Relaxed structures from a DFT study of interstitial B at the Si core of the basal 90° Shockley partial in SiC (P63mc)

They can include metastable forms and reference structures, such as a clean host or a free molecule. Learned potentials proposed many of the starting structures, and made any amorphous part.

The defect in the dipole's cell (BC448Si448, charge -2, net moment 1 μB), relaxed in r2SCAN:
897
Lattice="19.5304 -20.1947 -1.4829 17.7455 20.1947 1.5496 0 0 12.3107" pbc="T T T"
C 7.015 -2.98 -0.083
Si 5.337 -2.254 -0.097
C 19.105 -17.971 -0.007
Si 20.899 -17.346 -0.017
C 20.985 -15.451 0.002
C 15.687 -15.43 0.013
Si 17.458 -14.806 0.011
Si 22.775 -14.826 0.003
C 17.501 -12.909 0.024
C 22.817 -12.921 0.024
Si 15.735 -12.281 0.027
Si 21.043 -12.284 0.025
Si 26.39 -12.315 0.044
C 10.43 -10.419 0.03
C 15.739 -10.398 0.039
C 21.056 -10.389 0.039
C 26.402 -10.401 0.047
Si 13.965 -9.783 0.039
Si 19.277 -9.757 0.042
Si 24.624 -9.743 0.044
C 8.651 -7.952 0.006
C 29.987 -7.849 0.042
Si 10.424 -7.361 0.039
C 31.832 -5.33 0.035
Si 6.939 -4.854 -0.031
Si 28.195 -4.579 0.046
C 33.756 -2.817 0.018
C 28.188 -2.607 0.037
Si 31.984 -2.155 0.017
C 13.946 -7.902 0.052
C 19.258 -7.86 0.055
C 24.623 -7.829 0.052
Si 15.701 -7.259 0.058
Si 21.032 -7.221 0.056
Si 26.41 -7.174 0.055
C 10.416 -5.51 0.061
C 15.649 -5.375 0.077
C 20.98 -5.33 0.068
C 26.397 -5.259 0.058
Si 12.143 -4.822 0.081
Si 17.398 -4.725 0.076
Si 22.755 -4.675 0.071
C 12.085 -2.936 0.125
C 17.277 -2.833 0.092
C 22.639 -2.783 0.09
Si 15.482 -2.219 0.109
Si 20.801 -2.175 0.084
Si 26.222 -2.057 0.082
C 15.241 -0.334 0.134
C 20.531 -0.296 0.079
C 25.709 -0.229 0.091
Si 18.743 0.326 0.091
Si 23.958 0.381 0.084
Si 10.322 -2.41 0.153
Si 13.42 0.277 0.186
C 9.895 -0.576 0.449
C 8.309 -0.56 1.102
Si 7.893 -2.393 1.443
C 2.936 -0.318 1.429
Si 4.76 0.293 1.375
C 4.938 2.183 1.438
Si 6.776 2.767 1.442
Si 18.24 -17.336 1.534
C 23.657 -15.471 1.538
C 18.329 -15.442 1.546
Si 20.109 -14.812 1.544
Si 7.771 -7.353 1.539
C 7.784 -5.495 1.522
C 4.443 -2.875 1.454
Si 2.719 -2.213 1.462
C 34.89 -0.294 1.543
C 29.592 -0.206 1.517
Si 36.685 0.331 1.534
Si 31.385 0.37 1.535
C 6.819 4.674 1.496
C 12.212 9.768 1.55
Si 10.436 10.428 1.538
C 15.806 12.307 1.536
C 21.103 12.286 1.536
Si 17.588 12.932 1.533
Si 22.875 12.887 1.537
Si 12.251 12.967 1.531
C 17.652 14.824 1.516
C 22.913 14.764 1.515
Si 14.11 15.482 1.516
Si 19.44 15.453 1.509
C 19.563 17.35 1.481
Si 17.818 17.996 1.49
Si 14.825 -14.789 1.554
C 14.857 -12.9 1.564
C 20.153 -12.912 1.561
C 25.489 -12.947 1.576
Si 13.091 -12.277 1.566
Si 18.384 -12.283 1.564
Si 23.714 -12.293 1.568
C 13.091 -10.407 1.575
C 18.393 -10.393 1.578
C 23.729 -10.389 1.58
Si 11.315 -9.812 1.571
Si 16.617 -9.765 1.58
Si 27.295 -9.752 1.588
Si 21.948 -9.749 1.58
C 11.305 -7.947 1.578
C 16.594 -7.874 1.594
C 21.937 -7.845 1.592
C 27.307 -7.833 1.589
Si 13.058 -7.301 1.593
Si 18.359 -7.239 1.596
Si 23.719 -7.199 1.594
Si 29.098 -7.2 1.577
C 13.023 -5.426 1.615
C 18.302 -5.351 1.611
C 23.685 -5.302 1.605
C 29.129 -5.298 1.559
Si 9.546 -4.92 1.601
Si 14.757 -4.753 1.62
Si 20.064 -4.704 1.61
Si 30.945 -4.676 1.573
Si 25.476 -4.636 1.608
C 14.651 -2.86 1.647
C 19.935 -2.813 1.621
C 31.038 -2.779 1.554
C 25.408 -2.734 1.64
Si 18.127 -2.196 1.629
Si 34.679 -2.188 1.555
Si 23.52 -2.117 1.64
Si 29.242 -2.087 1.565
C 17.896 -0.313 1.637
C 23.13 -0.253 1.624
Si 21.363 0.35 1.615
Si 26.422 0.605 1.571
C 10.504 2.082 1.645
C 15.923 2.203 1.633
C 21.209 2.245 1.603
C 31.578 2.265 1.555
C 26.427 2.445 1.566
Si 12.297 2.767 1.639
Si 17.686 2.84 1.616
Si 22.944 2.916 1.596
Si 33.348 2.872 1.554
Si 28.168 3.004 1.555
C 12.232 4.669 1.598
C 17.604 4.73 1.594
C 22.898 4.793 1.578
C 28.18 4.863 1.571
Si 8.625 5.285 1.56
Si 14.017 5.33 1.594
Si 19.371 5.371 1.588
Si 24.658 5.428 1.589
Si 29.944 5.441 1.568
C 8.636 7.215 1.553
C 13.991 7.236 1.573
C 19.334 7.264 1.573
C 24.638 7.305 1.576
C 29.955 7.317 1.576
Si 12.205 7.86 1.566
Si 17.556 7.881 1.571
Si 22.867 7.896 1.571
Si 28.178 7.912 1.576
C 17.551 9.772 1.555
C 22.857 9.771 1.559
Si 15.778 10.407 1.551
Si 21.09 10.399 1.554
Si 26.399 10.376 1.567
C 9.56 -3.089 1.664
Si 12.869 -2.262 1.673
Si 16.092 0.309 1.661
C 12.57 -0.379 1.754
Si 10.702 0.183 1.887
Si 7.492 0.206 2.751
C 5.622 -0.36 2.884
Si 6.939 -4.854 3.046
C 7.015 -2.98 2.995
Si 5.337 -2.254 2.98
Si 2.075 0.321 2.978
C 7.683 2.103 2.97
C 2.243 2.213 2.998
Si 4.054 2.826 2.986
Si 5.929 5.332 3.036
Si 22.075 15.422 3.046
C 16.908 17.362 3.034
C 19.106 -17.97 3.069
Si 20.9 -17.346 3.06
C 20.985 -15.451 3.079
C 15.69 -15.428 3.09
Si 17.46 -14.804 3.088
Si 22.776 -14.826 3.081
C 17.502 -12.908 3.101
C 22.817 -12.921 3.102
Si 15.736 -12.28 3.104
Si 21.043 -12.284 3.103
Si 26.39 -12.315 3.122
C 10.43 -10.418 3.107
C 15.739 -10.398 3.116
C 21.057 -10.388 3.116
C 26.403 -10.402 3.126
Si 13.965 -9.782 3.117
Si 19.277 -9.756 3.119
Si 24.624 -9.746 3.122
C 8.651 -7.952 3.084
C 13.946 -7.901 3.13
C 19.258 -7.859 3.132
C 24.625 -7.833 3.13
C 29.984 -7.846 3.131
Si 10.424 -7.361 3.116
Si 15.701 -7.259 3.136
Si 21.033 -7.221 3.133
Si 26.414 -7.184 3.132
C 10.416 -5.51 3.138
C 20.98 -5.331 3.144
C 26.421 -5.278 3.136
C 31.83 -5.332 3.119
Si 22.756 -4.675 3.143
Si 28.27 -4.675 3.123
C 28.36 -2.822 3.112
C 33.756 -2.818 3.099
Si 26.511 -2.213 3.14
Si 31.982 -2.159 3.1
C 32.243 -0.271 3.076
Si 34.033 0.341 3.08
Si 28.818 0.473 3.084
C 34.206 2.235 3.089
C 23.764 2.346 3.143
C 28.976 2.355 3.103
Si 9.541 2.691 3.137
Si 20.335 2.86 3.148
Si 25.541 2.909 3.145
Si 30.744 2.916 3.098
C 9.525 4.623 3.116
C 14.928 4.709 3.138
C 20.261 4.749 3.13
C 25.533 4.815 3.125
C 30.805 4.801 3.105
Si 11.318 5.294 3.128
Si 16.704 5.355 3.131
Si 22.02 5.394 3.126
Si 27.29 5.45 3.111
C 11.311 7.215 3.107
C 16.668 7.253 3.112
C 21.988 7.28 3.112
C 27.291 7.321 3.112
Si 9.531 7.862 3.093
Si 14.884 7.871 3.109
Si 20.216 7.889 3.11
Si 25.518 7.909 3.112
C 9.541 9.779 3.08
C 14.885 9.769 3.093
C 20.206 9.773 3.095
C 25.512 9.774 3.106
Si 13.108 10.411 3.087
Si 18.439 10.406 3.091
Si 23.74 10.386 3.097
C 13.135 12.319 3.074
C 18.461 12.301 3.074
C 23.742 12.261 3.08
Si 14.925 12.942 3.072
Si 20.237 12.92 3.072
C 14.987 14.836 3.059
C 20.295 14.809 3.052
Si 16.785 15.465 3.053
C 15.649 -5.375 3.155
Si 12.143 -4.822 3.158
Si 17.398 -4.724 3.153
C 12.085 -2.936 3.203
C 17.277 -2.833 3.169
C 22.629 -2.786 3.152
Si 10.322 -2.41 3.231
Si 15.482 -2.218 3.187
Si 20.799 -2.171 3.157
B 27.014 -0.364 3.167
C 15.242 -0.334 3.212
C 20.532 -0.291 3.164
C 25.595 0.248 3.212
Si 18.744 0.328 3.173
Si 23.889 0.465 3.171
C 13.236 2.169 3.19
C 18.581 2.222 3.158
Si 15.01 2.818 3.169
Si 13.42 0.277 3.264
C 9.895 -0.576 3.526
C 8.309 -0.56 4.179
C 4.443 -2.875 4.532
Si 7.893 -2.393 4.52
Si 2.719 -2.213 4.54
C 2.936 -0.318 4.506
Si 4.76 0.293 4.453
C 4.938 2.183 4.516
Si 6.776 2.767 4.519
Si 18.244 -17.335 4.612
C 23.657 -15.471 4.615
C 18.331 -15.441 4.624
Si 14.832 -14.78 4.632
Si 20.11 -14.812 4.622
C 14.861 -12.894 4.642
C 20.154 -12.911 4.638
Si 13.092 -12.277 4.644
Si 18.384 -12.282 4.642
Si 23.714 -12.293 4.646
Si 11.315 -9.812 4.648
Si 7.771 -7.352 4.616
C 7.784 -5.495 4.6
Si 34.68 -2.188 4.635
Si 29.255 -2.085 4.64
C 34.892 -0.294 4.618
C 29.655 -0.213 4.606
Si 36.687 0.332 4.61
Si 31.415 0.37 4.627
C 31.587 2.267 4.633
Si 33.354 2.874 4.63
C 6.819 4.674 4.573
C 28.183 4.875 4.646
Si 8.625 5.285 4.637
Si 29.947 5.446 4.646
C 8.637 7.215 4.631
Si 12.205 7.86 4.644
Si 17.556 7.881 4.649
C 12.211 9.769 4.629
C 17.551 9.773 4.633
C 22.856 9.771 4.638
Si 10.435 10.429 4.621
Si 15.778 10.407 4.629
Si 21.09 10.399 4.631
Si 26.399 10.377 4.644
C 15.805 12.307 4.614
C 21.103 12.286 4.614
Si 17.588 12.932 4.61
Si 22.875 12.887 4.614
Si 12.249 12.965 4.612
C 17.652 14.824 4.594
C 22.913 14.764 4.592
Si 14.11 15.481 4.597
Si 19.44 15.453 4.586
C 19.563 17.349 4.559
Si 17.818 17.995 4.568
C 18.015 19.891 4.551
C 25.489 -12.947 4.655
C 13.091 -10.407 4.653
C 18.393 -10.392 4.655
C 23.729 -10.389 4.658
Si 16.617 -9.765 4.658
Si 27.296 -9.751 4.669
Si 21.948 -9.748 4.658
C 11.305 -7.947 4.656
C 16.594 -7.874 4.672
C 21.937 -7.845 4.669
C 27.307 -7.832 4.672
Si 13.058 -7.301 4.67
Si 18.359 -7.239 4.673
Si 23.72 -7.198 4.669
Si 29.099 -7.199 4.682
C 13.023 -5.426 4.693
C 18.302 -5.351 4.688
C 23.686 -5.301 4.675
C 29.13 -5.297 4.688
Si 9.546 -4.92 4.679
Si 14.757 -4.753 4.698
Si 20.064 -4.704 4.685
Si 30.948 -4.677 4.664
Si 25.477 -4.631 4.669
C 9.56 -3.089 4.742
C 14.651 -2.86 4.725
C 19.935 -2.814 4.695
C 31.046 -2.783 4.658
C 25.411 -2.727 4.652
Si 18.127 -2.196 4.707
Si 23.523 -2.116 4.664
C 17.896 -0.313 4.717
C 23.133 -0.256 4.709
Si 16.093 0.309 4.74
Si 21.367 0.349 4.71
C 10.504 2.082 4.723
C 15.923 2.203 4.712
C 21.21 2.245 4.694
C 26.441 2.446 4.712
Si 12.297 2.767 4.717
Si 17.687 2.84 4.696
Si 22.946 2.914 4.689
Si 28.172 3.02 4.66
C 12.232 4.669 4.676
C 17.604 4.73 4.673
C 22.899 4.793 4.676
Si 14.016 5.33 4.672
Si 19.371 5.371 4.668
Si 24.658 5.428 4.658
C 13.991 7.236 4.651
C 19.334 7.264 4.652
C 24.639 7.305 4.652
C 29.957 7.32 4.653
Si 22.867 7.896 4.65
Si 28.178 7.913 4.651
Si 12.868 -2.262 4.75
C 12.57 -0.379 4.831
Si 26.581 0.597 4.862
Si 10.702 0.183 4.965
Si 7.491 0.206 5.828
C 5.622 -0.36 5.962
C 7.683 2.104 6.048
C 19.108 -17.97 6.148
Si 20.901 -17.345 6.138
Si 6.939 -4.854 6.124
C 7.015 -2.98 6.073
Si 5.337 -2.254 6.058
Si 2.075 0.321 6.056
Si 28.796 0.533 6.133
C 2.243 2.213 6.076
Si 4.054 2.826 6.064
Si 5.929 5.332 6.114
Si 20.237 12.92 6.149
C 14.987 14.836 6.138
C 20.295 14.809 6.129
Si 22.075 15.423 6.123
Si 16.786 15.465 6.131
C 16.909 17.361 6.112
C 20.986 -15.45 6.157
C 15.693 -15.425 6.168
Si 17.462 -14.803 6.167
Si 22.776 -14.826 6.158
C 17.503 -12.907 6.179
C 22.817 -12.92 6.18
Si 15.737 -12.278 6.183
Si 21.044 -12.284 6.18
Si 26.39 -12.314 6.201
C 10.43 -10.417 6.185
C 15.74 -10.396 6.194
C 21.057 -10.388 6.194
C 26.402 -10.4 6.205
Si 13.965 -9.782 6.195
Si 19.277 -9.756 6.196
Si 24.624 -9.743 6.199
C 8.651 -7.951 6.161
C 13.945 -7.901 6.208
C 19.258 -7.859 6.209
C 24.624 -7.828 6.208
C 29.987 -7.848 6.219
Si 10.424 -7.36 6.194
Si 15.701 -7.259 6.213
Si 21.032 -7.221 6.21
Si 26.41 -7.172 6.208
C 10.416 -5.51 6.216
C 15.649 -5.375 6.232
C 20.98 -5.33 6.22
C 26.398 -5.256 6.213
C 31.833 -5.331 6.204
Si 12.143 -4.822 6.236
Si 17.398 -4.725 6.23
Si 22.756 -4.675 6.215
Si 28.198 -4.577 6.2
C 17.277 -2.834 6.246
C 22.641 -2.783 6.214
C 33.761 -2.819 6.182
C 28.194 -2.606 6.186
Si 20.803 -2.176 6.23
Si 31.991 -2.154 6.184
Si 26.229 -2.052 6.214
C 20.533 -0.297 6.248
C 32.268 -0.27 6.158
Si 34.046 0.343 6.16
Si 23.986 0.378 6.241
C 18.582 2.22 6.239
C 34.211 2.237 6.167
C 23.843 2.28 6.216
C 29.023 2.405 6.183
Si 9.541 2.691 6.215
Si 15.009 2.818 6.247
Si 20.335 2.859 6.229
Si 30.767 2.936 6.178
Si 25.56 2.982 6.232
C 9.525 4.623 6.194
C 14.928 4.709 6.216
C 20.261 4.748 6.211
C 25.533 4.847 6.206
C 30.818 4.819 6.182
Si 11.317 5.294 6.206
Si 16.703 5.355 6.209
Si 22.019 5.397 6.209
Si 27.297 5.46 6.188
C 11.31 7.215 6.185
C 16.668 7.253 6.19
C 21.988 7.282 6.194
C 27.293 7.327 6.19
Si 9.531 7.862 6.171
Si 14.884 7.871 6.187
Si 20.216 7.889 6.189
Si 25.518 7.909 6.189
C 9.541 9.779 6.162
C 14.884 9.769 6.171
C 20.206 9.774 6.173
C 25.512 9.774 6.183
Si 13.108 10.412 6.166
Si 18.439 10.406 6.169
Si 23.74 10.387 6.174
C 13.134 12.32 6.155
C 18.461 12.301 6.152
C 23.742 12.262 6.158
Si 14.925 12.942 6.151
C 12.085 -2.936 6.28
Si 10.322 -2.41 6.309
Si 15.482 -2.219 6.264
C 15.241 -0.334 6.289
C 25.745 -0.226 6.29
Si 13.42 0.277 6.342
Si 18.745 0.326 6.254
C 13.235 2.169 6.268
C 9.895 -0.576 6.604
C 8.309 -0.56 7.257
Si 4.76 0.293 7.53
C 4.443 -2.875 7.609
Si 7.893 -2.393 7.598
Si 2.719 -2.213 7.618
C 2.936 -0.317 7.584
C 4.938 2.183 7.594
Si 6.776 2.767 7.597
C 19.564 17.35 7.637
Si 17.819 17.995 7.646
C 18.015 19.892 7.629
Si 18.245 -17.334 7.691
C 23.657 -15.471 7.693
C 18.331 -15.441 7.702
Si 14.83 -14.782 7.709
Si 20.11 -14.811 7.7
C 14.859 -12.895 7.719
C 20.154 -12.911 7.716
C 25.489 -12.947 7.732
Si 13.09 -12.279 7.721
Si 18.384 -12.282 7.72
Si 23.714 -12.292 7.724
C 13.09 -10.408 7.731
C 18.393 -10.392 7.733
C 23.729 -10.387 7.735
Si 11.315 -9.811 7.727
Si 16.617 -9.765 7.736
Si 21.947 -9.749 7.736
Si 27.295 -9.745 7.745
C 11.306 -7.947 7.734
C 16.593 -7.874 7.75
C 21.935 -7.847 7.747
C 27.304 -7.82 7.748
Si 7.771 -7.352 7.694
Si 13.058 -7.301 7.748
Si 23.715 -7.199 7.747
Si 29.089 -7.17 7.748
C 7.784 -5.495 7.678
C 29.107 -5.241 7.743
Si 30.937 -4.661 7.736
C 31.02 -2.767 7.723
Si 34.683 -2.187 7.714
Si 29.224 -2.033 7.713
C 34.897 -0.293 7.699
C 29.667 -0.192 7.662
Si 36.689 0.332 7.69
Si 31.424 0.377 7.691
C 31.597 2.272 7.711
Si 33.36 2.877 7.709
Si 28.163 3.007 7.72
C 6.819 4.675 7.651
C 22.907 4.772 7.745
C 28.174 4.869 7.724
Si 8.625 5.285 7.715
Si 14.016 5.33 7.75
Si 19.369 5.371 7.745
Si 24.657 5.435 7.742
Si 29.944 5.442 7.722
C 8.636 7.215 7.709
C 13.991 7.236 7.729
C 19.333 7.264 7.729
C 24.637 7.309 7.732
C 29.954 7.318 7.731
Si 12.205 7.86 7.722
Si 17.556 7.882 7.727
Si 22.866 7.9 7.729
Si 28.178 7.915 7.73
C 12.211 9.769 7.707
C 17.551 9.773 7.711
C 22.856 9.773 7.716
Si 10.436 10.428 7.704
Si 15.778 10.407 7.707
Si 21.09 10.4 7.709
Si 26.4 10.378 7.721
C 15.806 12.307 7.692
C 21.103 12.287 7.691
Si 17.588 12.932 7.688
Si 22.875 12.888 7.692
Si 12.252 12.966 7.695
C 17.653 14.824 7.672
C 22.913 14.765 7.67
Si 14.112 15.481 7.678
Si 19.44 15.453 7.664
Si 18.359 -7.24 7.751
C 13.023 -5.426 7.771
C 18.301 -5.353 7.765
C 23.674 -5.304 7.755
Si 9.546 -4.92 7.756
Si 14.757 -4.753 7.776
Si 20.064 -4.707 7.762
Si 25.458 -4.632 7.754
C 9.56 -3.089 7.819
C 14.652 -2.861 7.803
C 19.937 -2.817 7.771
C 25.356 -2.741 7.76
Si 12.869 -2.262 7.828
Si 18.128 -2.198 7.783
Si 23.492 -2.138 7.764
C 17.894 -0.315 7.795
C 23.167 -0.268 7.784
Si 16.092 0.308 7.818
Si 21.387 0.344 7.78
Si 26.638 0.516 7.844
C 10.504 2.082 7.8
C 15.922 2.202 7.79
C 21.227 2.239 7.765
C 26.421 2.389 7.758
Si 12.297 2.767 7.795
Si 17.686 2.84 7.774
Si 22.974 2.882 7.758
C 12.232 4.669 7.753
C 17.603 4.73 7.751
C 12.57 -0.38 7.909
Si 10.701 0.183 8.042
Si 7.491 0.206 8.906
C 5.622 -0.36 9.04
Si 5.337 -2.254 9.136
Si 2.075 0.321 9.134
C 7.683 2.103 9.126
Si 4.054 2.827 9.142
C 19.106 -17.97 9.227
Si 20.9 -17.345 9.216
C 20.985 -15.45 9.235
C 15.691 -15.426 9.245
Si 17.461 -14.804 9.244
Si 22.776 -14.826 9.236
C 8.651 -7.952 9.239
Si 6.939 -4.854 9.202
C 7.015 -2.98 9.15
C 32.262 -0.267 9.234
Si 34.043 0.344 9.238
Si 28.79 0.526 9.169
C 2.243 2.214 9.154
C 34.213 2.238 9.246
Si 30.759 2.93 9.25
Si 5.929 5.333 9.192
Si 9.53 7.862 9.249
C 9.539 9.78 9.24
C 14.885 9.769 9.249
Si 13.108 10.412 9.244
Si 18.439 10.405 9.246
C 13.137 12.32 9.233
C 18.462 12.301 9.23
C 23.742 12.263 9.235
Si 14.926 12.942 9.23
Si 20.238 12.92 9.227
C 14.989 14.836 9.217
C 20.295 14.809 9.207
Si 22.075 15.423 9.201
Si 16.787 15.465 9.209
C 16.911 17.361 9.191
C 17.502 -12.908 9.257
C 22.817 -12.92 9.258
Si 15.736 -12.28 9.26
Si 21.043 -12.284 9.258
Si 26.389 -12.313 9.278
C 10.43 -10.418 9.263
C 15.739 -10.397 9.272
C 21.056 -10.389 9.272
C 26.402 -10.398 9.281
Si 13.965 -9.783 9.272
Si 19.276 -9.757 9.275
Si 24.623 -9.742 9.277
C 13.945 -7.902 9.285
C 19.256 -7.861 9.288
C 24.622 -7.827 9.285
C 29.981 -7.832 9.286
Si 10.424 -7.36 9.272
Si 15.701 -7.26 9.291
Si 21.03 -7.224 9.288
Si 26.408 -7.169 9.287
C 10.416 -5.51 9.294
C 15.649 -5.375 9.31
C 20.975 -5.335 9.299
C 26.394 -5.253 9.291
C 31.827 -5.325 9.275
Si 12.143 -4.822 9.314
Si 17.399 -4.726 9.309
Si 22.748 -4.681 9.298
Si 28.191 -4.562 9.278
C 17.279 -2.834 9.324
C 22.62 -2.792 9.306
C 33.753 -2.816 9.255
C 28.181 -2.593 9.266
Si 15.483 -2.219 9.342
Si 20.794 -2.179 9.312
Si 26.213 -2.05 9.305
Si 31.979 -2.149 9.255
C 20.537 -0.298 9.316
Si 18.746 0.325 9.326
Si 24.009 0.37 9.324
C 13.235 2.169 9.345
C 18.586 2.22 9.312
C 23.845 2.269 9.298
C 29.006 2.395 9.251
Si 9.541 2.691 9.292
Si 15.008 2.818 9.325
Si 20.342 2.857 9.301
Si 25.562 2.958 9.291
C 9.525 4.623 9.272
C 14.927 4.71 9.293
C 20.262 4.746 9.285
C 25.536 4.833 9.278
C 30.813 4.814 9.259
Si 11.317 5.294 9.284
Si 16.702 5.355 9.286
Si 22.022 5.388 9.28
Si 27.295 5.458 9.265
C 11.309 7.216 9.263
C 16.667 7.253 9.268
C 21.989 7.276 9.267
C 27.292 7.326 9.268
Si 14.883 7.872 9.265
Si 20.216 7.888 9.265
Si 25.518 7.912 9.267
C 20.207 9.772 9.25
C 25.512 9.776 9.261
Si 23.74 10.388 9.252
C 12.085 -2.936 9.358
Si 10.322 -2.41 9.386
C 15.24 -0.335 9.367
C 25.769 -0.219 9.358
Si 13.419 0.276 9.42
C 9.895 -0.576 9.681
C 8.309 -0.56 10.335
Si 4.76 0.293 10.608
C 4.443 -2.875 10.687
Si 7.893 -2.393 10.676
Si 2.719 -2.213 10.696
C 2.936 -0.318 10.662
C 29.651 -0.194 10.729
C 4.938 2.183 10.671
Si 6.776 2.767 10.675
C 6.819 4.674 10.729
C 17.654 14.824 10.75
C 22.913 14.765 10.748
Si 19.441 15.453 10.742
C 19.565 17.35 10.715
Si 17.82 17.996 10.724
C 18.015 19.892 10.709
Si 18.24 -17.336 10.769
C 23.657 -15.471 10.771
C 18.329 -15.442 10.78
Si 14.828 -14.784 10.786
Si 20.109 -14.812 10.778
C 14.858 -12.897 10.797
C 20.153 -12.912 10.794
C 25.489 -12.947 10.809
Si 13.09 -12.279 10.799
Si 18.383 -12.283 10.798
Si 23.714 -12.292 10.801
C 13.09 -10.408 10.808
C 18.392 -10.393 10.811
C 23.729 -10.388 10.813
Si 11.315 -9.812 10.804
Si 16.616 -9.766 10.814
Si 21.947 -9.749 10.814
Si 27.295 -9.746 10.822
C 11.306 -7.947 10.811
C 16.593 -7.875 10.828
C 21.934 -7.847 10.825
C 27.304 -7.821 10.824
Si 7.771 -7.352 10.772
Si 13.058 -7.301 10.826
Si 18.359 -7.24 10.829
Si 23.715 -7.2 10.827
Si 29.089 -7.171 10.822
C 7.784 -5.495 10.755
C 13.023 -5.426 10.848
C 18.301 -5.353 10.844
C 23.673 -5.305 10.836
C 29.106 -5.241 10.815
Si 9.546 -4.92 10.834
Si 20.064 -4.707 10.843
Si 30.936 -4.661 10.811
Si 25.457 -4.634 10.835
C 31.017 -2.767 10.797
C 25.352 -2.742 10.848
Si 34.68 -2.187 10.788
Si 23.487 -2.139 10.849
Si 29.219 -2.036 10.792
C 34.89 -0.293 10.779
Si 36.686 0.332 10.769
Si 31.413 0.376 10.765
C 21.225 2.239 10.841
C 31.591 2.271 10.785
C 26.415 2.391 10.829
Si 17.686 2.84 10.849
Si 22.97 2.884 10.833
Si 33.356 2.876 10.785
Si 28.157 3.003 10.792
C 12.232 4.67 10.831
C 17.603 4.73 10.827
C 22.906 4.773 10.819
C 28.173 4.865 10.801
Si 8.624 5.285 10.793
Si 14.015 5.331 10.827
Si 19.37 5.37 10.82
Si 24.656 5.435 10.812
Si 29.943 5.44 10.8
C 8.635 7.214 10.787
C 13.99 7.237 10.806
C 19.333 7.264 10.805
C 24.637 7.309 10.806
C 29.954 7.316 10.808
Si 12.203 7.862 10.8
Si 17.556 7.882 10.804
Si 22.866 7.9 10.803
Si 28.178 7.914 10.808
C 12.209 9.772 10.784
C 17.551 9.772 10.788
C 22.856 9.773 10.792
Si 10.432 10.436 10.776
Si 15.779 10.407 10.785
Si 21.09 10.4 10.787
Si 26.4 10.377 10.8
C 15.807 12.307 10.77
C 21.103 12.287 10.769
Si 17.589 12.932 10.766
Si 22.875 12.888 10.77
Si 12.25 12.972 10.768
Si 14.109 15.484 10.752
Si 14.757 -4.753 10.853
C 9.56 -3.089 10.897
C 14.652 -2.861 10.88
C 19.937 -2.816 10.854
Si 12.869 -2.262 10.906
Si 18.128 -2.198 10.863
C 17.895 -0.314 10.869
C 23.152 -0.27 10.851
Si 16.092 0.308 10.894
Si 21.378 0.344 10.851
Si 26.622 0.519 10.912
C 10.504 2.082 10.878
C 15.922 2.202 10.865
Si 12.297 2.767 10.872
C 12.57 -0.38 10.987
Si 10.702 0.183 11.12
Si 7.492 0.206 11.984
C 5.622 -0.36 12.117
Si 2.075 0.321 12.212
Si 28.773 0.522 12.234
C 7.683 2.103 12.203
C 2.243 2.213 12.232
Si 4.054 2.826 12.22
C 32.243 -0.268 12.315
Si 34.032 0.343 12.318
C 34.206 2.236 12.324
C 29.005 2.388 12.322
Si 30.757 2.928 12.324
Si 25.552 2.988 12.349
C 9.525 4.623 12.349
C 30.811 4.811 12.337
Si 5.929 5.332 12.269
Si 27.298 5.456 12.344
C 11.309 7.216 12.34
C 16.668 7.253 12.345
C 21.988 7.282 12.341
C 27.293 7.324 12.347
Si 9.53 7.862 12.325
Si 14.884 7.871 12.342
Si 20.216 7.889 12.341
Si 25.518 7.908 12.346
C 9.539 9.78 12.313
C 14.885 9.769 12.326
C 20.206 9.773 12.328
C 25.512 9.773 12.339
Si 13.108 10.412 12.32
Si 18.439 10.406 12.324
Si 23.74 10.386 12.33
C 13.137 12.32 12.306
C 18.462 12.301 12.308
C 23.742 12.261 12.313
Si 14.926 12.943 12.305
Si 20.238 12.92 12.305
C 14.989 14.836 12.291
C 20.295 14.809 12.285
Si 22.075 15.423 12.279
Si 16.786 15.465 12.285
C 16.909 17.362 12.267
C 13.235 2.169 12.422
C 18.581 2.22 12.387
C 23.836 2.282 12.38
Si 9.541 2.691 12.37
Si 15.009 2.818 12.402
Si 20.334 2.86 12.376
C 14.928 4.71 12.37
C 20.261 4.748 12.36
C 25.531 4.849 12.351
Si 11.317 5.294 12.361
Si 16.703 5.355 12.363
Si 22.019 5.397 12.352
C 18.015 19.891 13.786
